Calculated properties

With DFT-r2SCAN, we obtain for triclinic Zr₈Ge₈Sb₂AsTe₅ (space group P1) a ΔE_f of -0.8 eV/atom.
With DFT-r2SCAN, we obtain for orthorhombic SrIrO₄ (space group Pbcn) a ΔE_f of -1.6 eV/atom.